{"compound": "Mg-doped 180° (010) domain wall (Mg on the Hf site) in the polar orthorhombic Pca2_1 phase of Hf0.5Zr0.5O2", "system": "with the tetragonal pattern kept and the polar layers in register, cations ordered in planes that alternate along c, charge -2, defect at (0, 0, 0) of the non-polar parent's cell, one defect per 53 Å² of wall, wall moving with oxygen staying in its cation tetrahedron", "method": "LDA on r²SCAN+rVV10 geometries", "remark": "not checked against measurements", "barrier for the same area of wall without the defect [eV]": 0.080}
{"compound": "CuAu-I ordered InGaAs2", "space_group": "P-4m2", "system": "In on As's site, net spin 1 μB at charge +1 and 0 μB at charge 0", "method": "r²SCAN", "remark": "such energies were too low in their lab check", "vertical emission energy if radiative (electron capture at charge +1) [eV]": 0.05, "vertical photoionization energy (hole release from charge +1) [eV]": 0.25}
{"compound": "polar orthorhombic (Pca21) ZrO2 with Ga on 12.5% of the cation sites and F on 6.25% of the anion sites", "system": "stress-free, one quasi-random Zr28Ga4O60F4 cell, uniform polarization reversal with oxygen crossing the cation planes, through Pbcm", "method": "DFT-LDA", "remark": "not checked against measurements", "switching barrier [meV per formula unit]": 126.6, "energy of the reversed state relative to the start, with the dopants left in place [meV per formula unit]": 14.7, "spontaneous polarization (half the charge switched along c) [μC/cm²]": 74.5}
{"compound": "Al6Re", "space_group": "Cmcm", "system": "r2SCAN structure, axes b < a < c", "method": "r²SCAN + spin-orbit coupling", "product ρλ of resistivity and mean free path (constant mean free path, along a) [×10⁻¹⁶ Ω m²]": 47.9, "product ρλ of resistivity and mean free path (constant mean free path, along b) [×10⁻¹⁶ Ω m²]": 27.0, "product ρλ of resistivity and mean free path (constant mean free path, along c) [×10⁻¹⁶ Ω m²]": 22.4, "product ρλ of resistivity and mean free path (constant mean free path, from the conductivity's mean over directions) [×10⁻¹⁶ Ω m²]": 29.2}
{"compound": "monolayer H-terminated Si(111) (one H per top Si atom) after adsorbing 0.9 HF molecules per nm²", "system": "1.15 nm² cell", "method": "r²SCAN+rVV10", "remark": "a rebuilt layer, which a real surface needn't reach", "mean Bader charge (added H bonded to 1 Si) [e]": -0.68, "mean H-Si bond length (added H bonded to 1 Si) [Å]": 1.506}
{"compound": "tetragonal (P42/nmc) ZrO2 with Ge on 6.25% of the cation sites", "system": "stress-free, one quasi-random Zr30Ge2O64 cell", "method": "r²SCAN+rVV10", "density [g/cm³]": 6.059, "effective polar phonon frequency [cm-1]": 233}
{"compound": "bare rutile TiO2(110)", "system": "reaction MoO2Cl2 → MoO2Cl* + Cl* (dissociative adsorption), 1.15 nm² cell", "method": "r²SCAN+rVV10", "remark": "not checked against measurements; sensitive to the slab's thickness", "adsorption energy before reaction (negative if bound) [eV]": -1.50, "reaction energy (from the separated reactants to the product) [eV]": -1.98, "reaction energy (from the separated reactants to the product, at the best site found) [eV]": -2.53}
{"compound": "Be-substituted InAs (F-43m, 1.56% Be occupancy on the In site, 2.8×10²⁰ cm⁻³)", "system": "periodic array of neutral dopants, at the undoped r2SCAN+rVV10 lattice", "method": "r²SCAN", "remark": "not checked against measurements", "change from spin-orbit coupling in the Fermi level's depth in the band (undoped host with as many holes in rigid bands) [eV]": 0.083}
{"compound": "the gas-phase protolysis Rh(EtCp)(CO)2 + HI → RhI(CO)2 + EtCpH", "system": "EtCpH: 1-ethylcyclopentadiene", "method": "r²SCAN-D4//ωB97X-D3(BJ)", "remark": "the same calculation in ωB97M-V missed its lab check on transition metals' reaction enthalpies", "reaction enthalpy at 298 K [kJ/mol]": 72.1}
{"compound": "Si(CH3)2(N(C(CH3)(NCH(CH3)2))(CH(CH3)2)) adsorbed on Cu(111)", "method": "r²SCAN+rVV10//rev-vdW-DF2", "remark": "the same calculation in rev-vdW-DF2 missed its lab check", "formation energy (against CH4(g), NH3(g), SiH4(g) and H2(g)) [eV]": 6.35}
{"compound": "In impurity at the Σ7 (21-30)[0001] symmetric tilt grain boundary in hexagonal close-packed Ru", "system": "substituting for Ru 0.8 Å from the boundary plane, one solute atom per 0.61 nm²", "method": "r²SCAN", "remark": "this method missed its lab check", "segregation energy from a substitutional site in bulk Ru (negative if bound) [eV]": -0.73}
{"compound": "one Sr atom on an ideal, vacancy-free InSe ML membrane (freestanding)", "method": "r²SCAN+rVV10", "remark": "this method missed its lab check; may not be converged", "energy relative to the free atom (at the transition state for passing through) [eV]": -0.61, "energy relative to bulk Sr (at the transition state for passing through) [eV]": 1.36}
{"compound": "pair of neutral Ba and Hf atoms in vacuum", "system": "lowest electronic state found, positive if the Hf end is positive", "method": "scalar-relativistic r²SCAN", "dipole moment (0.9 Å apart) [D]": -5.71, "dipole moment (1 Å apart) [D]": -4.53, "dipole moment (1.1 Å apart) [D]": -3.23, "dipole moment (1.2 Å apart) [D]": -2.15, "dipole moment (1.3 Å apart) [D]": -1.19, "dipole moment (1.4 Å apart) [D]": -1.02}
{"compound": "MoFCl2⁺ + Cl + 2e⁻ channel in electron ionization of gaseous MoFCl3", "method": "ωB97M-V//ωB97X-D3(BJ)", "remark": "not checked against measurements", "thermochemical threshold energy at 0 K [eV]": 12.47}
{"compound": "hydroxylated monoclinic ZrO2(-111), with 4.5 bridging OH per nm²", "system": "reaction [C5H13O2Si]* + Ru(tmm)(CO)3 → [C5H13O2Si]Ru(tmm)(CO)2* + CO (Ru(tmm)(CO)3 = tricarbonyl(trimethylenemethane)ruthenium) at a full inhibitor layer of trimethoxy(propyl)silane (bound by Si(nPr)(OMe)3 + H* → SiC5H13O2* + CH4O; 2.3 per nm²), less one molecule per cell,, 1.33 nm² cell, gas at 10 Pa", "method": "transition-state theory on HSE06-D3(BJ)//r²SCAN+rVV10", "remark": "not checked against measurements; from a constrained structure, not a true saddle; with estimated vibrations", "log10 of the rate constant of the reaction from the adsorbed state in s⁻¹ (250 °C)": -23.5}
{"compound": "the CsCl-type NiAl(110) / about 10 Å of melt-quenched TaN / CsCl-type NiAl(110) junction", "system": "the lowest in energy of 3 small samples, listed from the bottom up, close-packed rows parallel", "method": "RPBE", "remark": "the same calculation in r2SCAN missed its lab check; a learned potential made the glass", "rigid work of separation (at the weakest rigid cut) [J/m²]": 2.73, "relaxed work of separation (at the weakest rigid cut) [J/m²]": 1.62, "rigid work of separation (between the lower NiAl and the TaN) [J/m²]": 2.94, "rigid work of separation (between the TaN and the upper NiAl) [J/m²]": 2.73}
{"compound": "gas-phase reaction P(vinyl)Cl2 → PCl2 + vinyl", "method": "a collision-limit estimate on r²SCAN-D4//PBE0-D3(BJ)", "remark": "not checked against measurements", "log10 of an upper bound on the high-pressure rate constant in s⁻¹ (200 °C)": -13.9, "log10 of an upper bound on the high-pressure rate constant in s⁻¹ (300 °C)": -8.1, "log10 of an upper bound on the high-pressure rate constant in s⁻¹ (400 °C)": -4.1}
{"compound": "reaction Si2H6* + Cl* → SiH3SiH2* + HCl* on Si-terminated ZrSi2(021) (axes c < a < b)", "method": "harmonic transition-state theory on rev-vdW-DF2", "remark": "this method missed its lab check on barriers", "log10 of the backward rate constant in s⁻¹ (300 °C, per site at unit coverages)": 5.6}
{"compound": "perovskite BaTiO3 with 1 Ti for Ba and 1 Ba vacancy in 8 formula units", "system": "lowest arrangement found, stress-free", "method": "GGA-PBEsol", "remark": "not checked against measurements", "energy relative to 0.75 perovskite BaTiO3 + 0.375 rutile TiO2 [meV per formula unit]": 327.1}
{"compound": "the reaction H2* → 2 H* on Mo(110) precovered with 1.1 PhEt per nm²", "system": "1.75 nm² cell, PhEt: ethylbenzene", "method": "harmonic transition-state theory on optB88-vdW//rev-vdW-DF2", "remark": "the same calculation in rev-vdW-DF2 missed its lab check on clean surfaces' barriers", "log10 of the backward rate constant in s⁻¹ (300 °C, per site at unit coverages)": 4.8, "log10 of the reaction probability per collision from the gas (300 °C, if the layer doesn't block it)": 0.0}
{"compound": "amorphous phase of In-Ga-Zn-O with 2:1:1 cation stoichiometry", "system": "In atom (with a share of the trapped electrons; neighbours O at 2.14, 2.28 and 2.31 Å; nearest metal In at 3.00 Å; 2.92 Å from the defect) at an O vacancy holding one H (charge -1; as H on metal; the missing O was bonded to 4 In; nearest metals In at 1.9 Å, In at 2.4 Å, In at 2.7 Å, In at 2.9 Å and In at 3.5 Å)", "method": "r²SCAN", "remark": "such values missed their lab check, which had only other elements; a learned potential made the glass; it may ionize in a larger cell; metals trap two of the electrons, and in HSE06 such forms are almost never as stable as charge +1", "quadrupole coupling C_Q of ¹¹⁵In [MHz]": -287, "field-gradient asymmetry η": 0.83}
{"compound": "B2 ScCu", "space_group": "Pm-3m", "system": "r2SCAN structure", "method": "r²SCAN + Boltzmann transport with a constant relaxation time", "remark": "this method missed its lab check on Hall coefficients for a constant mean free path", "ordinary weak-field Hall coefficient at 295 K (negative if electron-like) [×10⁻¹⁰ m³/C]": 0.293}
{"compound": "Cu substituting for Al at the Σ5 (310)[001] symmetric tilt grain boundary in L12 Al3Sc", "system": "0.95 solute atoms per nm²", "method": "PBEsol + Landauer transport", "remark": "the same calculation in r2SCAN missed its lab check on pure metals' clean boundaries; may not be converged", "specific resistance added to the clean boundary's [fΩ m²]": 0.030, "specific resistance [fΩ m²]": 1.79, "mean electron reflection probability [%]": 51.0, "Landauer conductance per area [×10¹⁵ S/m²]": 0.2851}
{"compound": "wurtzite GaN with In on 8.33% of the cation sites", "system": "stress-free, one quasi-random Ga44In4N48 cell", "method": "HSE", "remark": "not checked against measurements", "electromechanical coupling kt² [%]": 1.8}
{"compound": "BaRhGe3", "space_group": "I4mm", "system": "r2SCAN structure", "method": "HSE06 + Boltzmann transport with a constant mean free path", "remark": "the same calculation in r2SCAN missed its lab check; a component's sign depends on the scattering that is assumed", "ordinary weak-field Hall coefficient at 295 K (negative if electron-like) (field along a) [×10⁻¹⁰ m³/C]": 0.470, "ordinary weak-field Hall coefficient at 295 K (negative if electron-like) (field along c) [×10⁻¹⁰ m³/C]": 2.71, "ordinary weak-field Hall coefficient at 295 K (negative if electron-like) (averaged over directions) [×10⁻¹⁰ m³/C]": 1.22}
{"compound": "S at the coincidence interface of Rh(111) with TiN(001)", "system": "one solute atom per 1.00 nm², matched at 16:11 surface cells, rotated by 4.3°, TiN strained by 2.4% and -0.8%", "method": "r²SCAN", "remark": "this method missed its lab check; an idealized interface, with no sites tried inside the TiN; the host has moments that may be an artifact", "Rice-Wang change in the work of separation per solute atom (negative if embrittling) (solute on the Rh fracture surface) [eV]": -2.33, "change in the work of separation per area (solute on the Rh fracture surface) [J/m²]": -0.37}
{"compound": "m-ZrO2 (space group P21/c) with substitutional Y at 6.25% and Ce at 3.12% of cation sites plus charge-compensating vacancies at 1.56% of O sites", "system": "stress-free, one quasi-random Zr29Y2CeO63 cell", "method": "HSE06 on r²SCAN+rVV10 geometries", "remark": "not checked against measurements", "highest filled level relative to the polar Pca21 phase's (aligned at the anions) [eV]": 0.01, "lowest empty level relative to the polar Pca21 phase's (aligned at the anions) [eV]": 0.05}
{"compound": "Co(iPr-dad)2 adsorbed on Co/Si-terminated CoSi(100)", "system": "iPr-dad: 1,4-diisopropyl-1,4-diazabutadiene", "method": "detailed balance with unit sticking on r²SCAN+rVV10//rev-vdW-DF2", "remark": "the same calculation in rev-vdW-DF2 missed its lab check on binding energies; the energy of spin polarization is rev-vdW-DF2's; an adsorbed state has a lower form, perhaps behind a barrier; the slab's lower magnetic state isn't used", "log10 of the desorption rate constant in s⁻¹ (200 °C)": 0.5, "log10 of the desorption rate constant in s⁻¹ (300 °C)": 4.4, "log10 of the desorption rate constant in s⁻¹ (400 °C)": 7.1}
{"compound": "gaseous NF2", "system": "name: nitrogen difluoride", "method": "binary-encounter-Bethe (BEB) theory on Hartree-Fock orbitals with an ωB97M-V threshold", "remark": "not checked against measurements", "peak total electron-impact ionization cross section [Å²]": 3.49, "electron energy at the peak of the ionization cross section [eV]": 122}
{"compound": "TaSi2", "space_group": "P6222", "system": "Ta-on-Si antisite defect (Ta_Si)", "method": "PBEsol + dilute-defect thermodynamics", "remark": "not checked against measurements", "effective (Arrhenius) formation energy at 300 °C (stoichiometric crystal) [eV]": 3.20, "effective (Arrhenius) formation energy at 300 °C (0.2 at.% excess Si) [eV]": 6.38, "effective (Arrhenius) formation energy at 300 °C (0.2 at.% excess Ta) [eV]": 0.00}
{"compound": "gaseous InF2Br⁺", "system": "doublet, cation of: bromodifluoroindium", "method": "ωB97X-D3(BJ)", "harmonic wavenumber (mode 1 of 6 in ascending order) [cm-1]": 47, "harmonic wavenumber (mode 2 of 6 in ascending order) [cm-1]": 125, "harmonic wavenumber (mode 3 of 6 in ascending order) [cm-1]": 129, "harmonic wavenumber (mode 4 of 6 in ascending order) [cm-1]": 174, "harmonic wavenumber (mode 5 of 6 in ascending order) [cm-1]": 640, "harmonic wavenumber (mode 6 of 6 in ascending order) [cm-1]": 740}
{"compound": "amorphous InGaZnO4 of low density (5.24 g/cm³)", "system": "O atom (bonded to 1 In and 2 Zn; 3.88 Å from the defect) at an O vacancy holding one H (charge +1; as H on metal; the missing O was bonded to 2 In and 2 Zn; nearest metals In at 2.2 Å, Zn at 2.3 Å, Zn at 3.2 Å, In at 3.3 Å and Ga at 3.5 Å)", "method": "LAK on r²SCAN geometries", "remark": "such values missed their lab check; a learned potential made the glass; includes a lasting rearrangement of the glass", "quadrupole coupling C_Q of ¹⁷O [MHz]": 3.94}